1. YAG (Y<sub>3</sub>Al<sub>5</sub>O<sub>12</sub>) in Ia-3d, Bi substituting for Y: DD-RSH-CAM (remark: spin-orbit coupling matters here, and is left out; a charge may not be stable; the host's gap may be too wide) ε(2+/+) − E<sub>v</sub> 2.27 eV, E<sub>c</sub> − ε(2+/+) 5.81 eV, ε(+/0) − E<sub>v</sub> 2.48 eV, E<sub>c</sub> − ε(+/0) 5.60 eV
2. amorphous In-Zn oxide (In:Zn = 1:2), O atom (bonded to 1 In and 3 Zn; 3.19 Å from the defect) at interstitial H (charge -1; as a hydroxyl; nearest metals Zn at 2.4 Å, Zn at 2.5 Å, In at 2.9 Å, Zn at 3.0 Å and In at 3.1 Å): DFT (r2SCAN) (remark: not checked against measurements; a learned potential made the glass; it may ionize in a larger cell; metals trap two of the electrons, and in HSE06 such forms are almost never as stable as charge +1; includes a lasting rearrangement of the glass; without the cell's charged background, about 0.2 eV higher per unit of positive charge; with the core hole its sign may differ) O 1s binding energy shift in the initial-state approximation, relative to the O mean in the pristine film 0.26 eV, O 1s binding energy shift without final-state effects, relative to the same atom in the absence of the defect 0.52 eV
3. amorphous GeS2, reaction S-S + H2O → S-OH + H-S of one molecule with one S-S bond, at one 2.05 Å bond picked for a low product, with the attacked S bonded to 2 S, and the leaving S to 1 S and 1 Ge at an angle of 98° to the bond: rev-vdW-DF2 on r²SCAN+rVV10 geometries (remark: not checked against measurements; a learned potential made the glass) pre-reactive complex energy relative to the separated reactants (free molecule and empty glass) -0.43 eV
4. the reaction Mo((CH3)3CN)2(N(CH3)2)2* → Mo((CH3)3CN)(N(CH3)2)2* + (CH3)3CN* on Si-terminated tetragonal MoSi2(112) precovered with 19.4 Mo per nm², 1.65 nm² cell: harmonic transition-state theory on RPBE//rev-vdW-DF2 (remark: only an estimate, as no saddle converged; may be too fast, as any rise to the separated fragments isn't counted) log10 of the probability of reaction per surface impingement from the gas at 300 °C 0.0
5. HfO<sub>2</sub>:Sc (Pca2₁, 12.5% cation-site substitution, 3.12% of O sites vacant for charge balance), ε = +2% (biaxial), (001) film, Hf<sub>28</sub>Sc<sub>4</sub>O<sub>62</sub> SQS supercell, uniform P reversal, oxygen moving across the cation planes via a Pbcm structure: r²SCAN+rVV10 (remark: includes an atom's hop to another site) mean anion displacement between the two polarization states, relative to the cations 0.735 Å, Z* of an anion averaged over its travel -2.07 e
6. bixbyite In2O3 in Ia-3, Ti on In's site next to Zn on In's site, charge +1, spin 1/2, on the In site with 6 O at a mean 2.19 Å and the In site with 6 O at a mean 2.19 Å, about C1 symmetry, nucleus: In with 6 O at 2.12 to 2.26 Å, 2.26 Å from the atom with the most spin: DD-PBE0 on HSE06 geometries (remark: a lower, rearranged state exists; the isotropic part lacks core polarization) indium-115 isotropic HFC constant -56.2 MHz, anisotropic ¹¹⁵In hyperfine interaction constant b (A∥ = a + 2b) -2.21 MHz
7. ZrO<sub>2</sub>:Mg (Pca2₁, 6.25% cation-site substitution, 3.12% of O sites vacant for charge balance), in-plane cell vectors of the polar phase's (001) plane scaled by +2% biaxial strain, own orientation of lowest energy, one special quasi-random Zr<sub>30</sub>Mg<sub>2</sub>O<sub>62</sub> cell: DFT (PBEsol) (remark: not checked against measurements) ΔE relative to the polar Pca2_1 film -14.5 meV per formula unit
8. PDMAT precursor on a clean Ti(0001) surface, coverage 0.84 per nm², reacted: split into TaC8H25N4 (on Ti), C2H4N (on Ti) and H (on Ti), 1 Ta-N and 2 C-H bonds opened and 1 Ta-H bond formed: vdW-DF2 (remark: the same calculation in r2SCAN+rVV10 missed its lab check; other products may be lower) adsorption energy with surface reaction, referenced to the gas-phase molecule (exothermic negative) -4.00 eV
9. SiCl<sub>4</sub>/PtSi(011) (b < a < c setting, Si-terminated) with 5.1 F/nm² preadsorbed, lateral cell area: 1.58 nm²: rev-vdW-DF2 (remark: this method missed its lab check on clean surfaces) binding energy to the surface (negative if bound) -0.35 eV, adsorption energy penalty vs. the clean surface (positive = weaker binding) 0.04 eV
10. HI adsorbed on Al/Cu-terminated θ-CuAl2(101): r²SCAN+rVV10//rev-vdW-DF2 (remark: the same calculation in rev-vdW-DF2 missed its lab check; some starts fell apart, so it may be short-lived) binding energy to the surface (negative if bound) -0.29 eV
11. amorphous Ga-Zn oxide (Ga:Zn = 1:1), Ga atom (neighbours O at 1.77, 1.82 and 1.88 Å; H at 1.60 Å; nearest metal Zn at 2.93 Å; 1.59 Å from the defect) at an O vacancy holding one H (charge +1; as H on metal; the missing O was bonded to 2 Ga and 1 Zn; nearest metals Ga at 1.6 Å, Ga at 2.0 Å, Zn at 2.5 Å, Zn at 3.1 Å and Zn at 3.3 Å): HSE06 ΔSCF on r²SCAN geometries (remark: not checked against measurements; a learned potential made the glass; without the cell's charged background, about 0.2 eV higher per unit of positive charge) Ga 2p core-level shift (CLS) from the mean Ga binding energy in the pristine film 0.25 eV
12. a-GaZnO (Ga:Zn = 5:1), Ga atom (with a share of the trapped electrons; neighbours O at 1.92, 1.92, 2.11 and 2.27 Å; nearest metal Ga at 2.43 Å; 1.69 Å from the defect) at an O vacancy holding one H (charge -1; as H on metal; the missing O was bonded to 3 Ga and 1 Zn; nearest metals Ga at 1.6 Å, Ga at 1.7 Å, Ga at 2.3 Å, Zn at 2.6 Å and Ga at 3.4 Å): DFT (r2SCAN) (remark: not checked against measurements; a learned potential made the glass; metals trap two of the electrons; without the cell's charged background, about 0.2 eV higher per unit of positive charge; with the core hole its sign may differ) Ga 1s binding energy shift in the initial-state approximation, relative to the Ga mean in the pristine film -0.23 eV, Ga 1s binding energy shift without final-state effects, relative to the same atom in the absence of the defect -0.32 eV
13. 4H-SiC, Ca substituting for Si, 4H polytype, charge 0, spin 1, on the quasi-cubic site of Si, about Cs symmetry, nucleus: Si with 4 C at 1.87 to 1.89 Å, 4.49 Å from the atom with the most spin, mean of 2 alike: PBEsol on HSE06 geometries (remark: the isotropic part lacks core polarization) ²⁹Si a<sub>iso</sub> -4.50 MHz, axial component b of the ²⁹Si hyperfine tensor (A∥ = a + 2b) -0.97 MHz
14. monoclinic Ga<sub>2</sub>O<sub>3</sub>, Ca–Fe defect pair (Ca<sub>Ga</sub>–Fe<sub>Ga</sub>), lowest formation energy configuration for each q: DD-r²SCAN (remark: not checked against measurements) ΔV<sub>rel</sub> (q = -1, E<sub>F</sub> = E<sub>V</sub>) 14.5 Å3, relaxation volume in charge state -1 with the Fermi level at the conduction band minimum 7.4 Å3
15. single In atom adsorbed on Mo(211): transition-state theory on r²SCAN+rVV10 (remark: this method missed its lab check on barriers; the slab's magnetism may be an artefact) per-path rate constant for hopping in the lowest-barrier direction at 25 °C 3.3e+07 s⁻¹, per-path rate constant for hopping in the lowest-barrier direction at 100 °C 3e+08 s⁻¹, per-path rate constant for hopping in the lowest-barrier direction at 250 °C 3.6e+09 s⁻¹, per-path rate constant for hopping in the lowest-barrier direction at 400 °C 1.4e+10 s⁻¹
16. a-InGaO (In:Ga = 1:1), O atom (bonded to 2 In and 1 Ga at 1.82 to 2.23 Å), undefected host, quenched structure no. 7: HSE06 on r²SCAN geometries (remark: such values missed their lab check; a learned potential made the glass; the sign means little, as η is near 1) nuclear quadrupole coupling constant C_Q of ¹⁷O -5.44 MHz
17. W substituting for Al at the Σ5 (210)[001] symmetric tilt grain boundary in CsCl-type RuAl, one solute atom per 1.19 nm²: DFT (PBEsol) (remark: not checked against measurements) Rice-Wang change in work of separation per solute atom, solute at its most stable site on either fracture surface (negative if embrittling) 0.09 eV
18. Zn2SnO4 (P4122) with Ge on 6.25% of the Zn sites (1.5×10²¹ cm⁻³), periodic array of neutral dopants, site beside 4 O, at the undoped r2SCAN lattice, site symmetry 2, no spin-orbit coupling: HSE06 on r²SCAN geometries (remark: not checked against measurements; another form is close in energy, and other methods may prefer it) calculated Ge s gap-level centroid, E − E<sub>VBM</sub> 2.30 eV, calculated Ge s gap-state band bottom, measured from the valence-band maximum 2.12 eV, calculated top of the Ge s level in the gap above the valence band edge 2.37 eV, Ge s gap-state filling 100 %, Ge-atom weight of the Ge s gap level 31 %
19. (101) surface of α-cristobalite SiO<sub>2</sub> with 4.9 Q³ silanols per nm², reaction O-GaMe2* + tBuOH → O-GaMe(OtBu)* + CH4 (co-reactant's ligand exchange; following O-H* + GaMe3 → O-GaMe2* + CH4; the grafted Ga is bonded to one O and one OH of the surface), lateral cell size 1.63 nm²: HSE06-D3(BJ)//r²SCAN+rVV10 (remark: r2SCAN+rVV10 missed its lab check on barriers) E<sub>act</sub> (adsorbed reactants → TS) 1.26 eV, transition-state energy relative to the separated reactants 0.20 eV, E<sub>a</sub>,rev (from adsorbed products) 1.15 eV
20. [Fe(C<sub>7</sub>H<sub>4</sub>O<sub>3</sub>)(H<sub>2</sub>O)<sub>4</sub>]⁺(aq), octahedral, sextet, ligand bound by 1 carboxyl O and 1 phenolic O; ligand, in any protonation state: salicylate: ωB97M-V/SMD//B3LYP-D4 with no outer waters Wiberg bond order from iron to the ligand's phenolic O 0.56, WBI of the Fe–O bond to the ligand's carboxyl group 0.39, smallest Wiberg bond order among the Fe–OH2 bonds 0.17, largest Fe–water Wiberg bond order 0.20
21. SiGe oxide etching by HF<sub>2</sub>⁻(aq) (cluster Ge(OH)<sub>3</sub>-OSiH<sub>3</sub>, Ge-O bond broken), A-type (associative) path, +1 explicit H2O, 1 M etchant: LC-ωPBE-D3(BJ)/SMD//B3LYP-D4 (remark: this method missed its lab check; the change with temperature is unreliable; with so few waters the barrier may be far off) decadic logarithm of the Eyring–Polanyi rate per bond in s⁻¹ at 80 °C with etchant at 1 mol dm⁻³ 6.5
22. zinc-blende BN, Au interstitial defect: DD-RSH-CAM (remark: the guest may have taken a host atom's site) shortest Au–N bond length, q = +3 1.93 Å, shortest Au–N bond length, q = +2 1.92 Å, shortest Au–N bond length, q = +1 1.95 Å, shortest Au–N bond length, q = -1 1.93 Å
23. β-Si<sub>3</sub>N<sub>4</sub>(0001) with surface group densities of 6.0 nm⁻² for NH<sub>2</sub> and 6.0 nm⁻² for NH, etch step (*N)2(*NH)Ti(NH2) + HF(g) + H2O(g) → (*N)2(*NH)TiF + H2O(g) + NH3(g) (HF replacing NH2, with H2O as the proton's relay; Ti in place of the reacting Si atom), 1.50 nm² slab model: HSE06-D3(BJ)//r²SCAN+rVV10 with a ωB97M-V cluster correction (remark: r2SCAN+rVV10 missed its lab check on barriers; a higher saddle may lie on the way; a proton is already shared or passed in the adsorbed state) E<sub>act</sub> (adsorbed reactants → TS) 0.58 eV
24. ZnO(10-10) (wurtzite, clean surface), C atom (in CH3; bonded to 3 H, and to Zn of the surface) of the adsorbed product of the step GaMe3 → GaMe2* + Me*, θ = 0.75 nm⁻²: r²SCAN ΔSCF on r²SCAN+rVV10 geometries (remark: its lab check passed, but had no case like this; the product may have lower forms) C 1s binding energy (referenced to the vacuum level of the adsorbate-free surface, calibrated to one measured line) 287.73 eV
25. B substituting for Ta in amorphous TaB<sub>2</sub>, mean value over the sites sampled: DFT (r2SCAN) (remark: not checked against measurements; a learned potential made the glass) formation energy of the substitutional atom, bulk B and Ta references 3.09 eV
26. clean AlN(10-10), ordered monolayer of the thiol C12H23F3S (R-SH → RS* + H*, R = 12,12,12-trifluorododecyl, H* on a surface anion), molecular coverage 2.59 nm⁻², 2 per periodic cell: rev-vdW-DF2 (remark: this kind of calculation missed its lab check; such tilts were far too large) average chain tilt angle with respect to the surface normal 61.5 °
27. a-InGaO (In:Ga = 1:2), O atom (bonded to 1 In and 2 Ga; 3.52 Å from the defect) at interstitial H (charge -1; as H on metal; nearest metals Ga at 1.5 Å, Ga at 2.5 Å, Ga at 3.0 Å, Ga at 3.1 Å and Ga at 3.3 Å): LAK on r²SCAN geometries (remark: such values missed their lab check; a learned potential made the glass; usually not the lowest form at this charge) nuclear quadrupole coupling constant C_Q of ¹⁷O 6.13 MHz
28. vitreous Ta<sub>2</sub>O<sub>5</sub>, reaction Ta-O + H2S → Ta-SH + H-O of one molecule with one Ta-O bond, attack on Ta bonded to 6 O, cleaving one typical 1.9 Å bond to O that bridges 2 Ta at 141°: r²SCAN on r²SCAN+rVV10 geometries (remark: not checked against measurements; a learned potential made the glass; other bonds change too; the search is unsure in glasses with a metal) pre-reactive complex energy relative to the separated reactants (free molecule and empty glass) 2.12 eV
29. gaseous Pt(CO)2(NCMe), name: (acetonitrile)dicarbonylplatinum: ωB97M-V//ωB97X-D3(BJ) E(cation, rearranged minimum) − E(cation, neutral geometry) -1.73 eV, energy of the optimised anion (weakly bound fragments) relative to the anion at the neutral geometry -0.75 eV
30. adsorbate-free Ir(111), N atom (bonded to 2 C and Ta) of intact adsorbed Ta(NtBu)(NEt2)3, θ = 0.63 nm⁻²: PBEsol ΔSCF on r²SCAN+rVV10 geometries (remark: not checked against measurements) core-level N 1s binding-energy shift (relative to N bonded to 2 C and Ta in gaseous Ta(NtBu)(NEt2)3, after adding the adsorbate-free surface's work function) 0.59 eV
31. amorphous 2:1:1 indium-gallium-zinc oxide, O atom (bonded to 2 In and 2 Ga; to 2 In and 1 Ga without the defect; 2.93 Å from the defect) at an O vacancy with one H 2.9 Å away (charge -1; as H on metal; the missing O was bonded to 2 In, 1 Ga and 1 Zn; the metals nearest to the vacant site are Ga at 1.6 Å, In at 1.9 Å, Zn at 2.3 Å, In at 2.3 Å and Zn at 3.0 Å): DFT (r2SCAN) (remark: not checked against measurements; a learned potential made the glass; it may ionize in a larger cell; metals trap two of the electrons, and in HSE06 such forms are almost never as stable as charge +1; without the cell's charged background, about 0.2 eV higher per unit of positive charge; with the core hole its sign may differ) O 1s binding energy shift in the initial-state approximation, relative to the O mean in the pristine film -0.66 eV, O 1s binding energy shift without final-state effects, relative to the same atom in the absence of the defect 0.12 eV
32. Ge_i in amorphous ZrO<sub>2</sub>, charge state q = +1, lowest-energy site per supercell, averaged over supercells: DFT (r2SCAN) (remark: this method missed its lab check; a learned potential made the glass; charge or spin leaves the guest in some cells) d<sub>min</sub>(Ge–X), X = any neighbouring atom 1.86 Å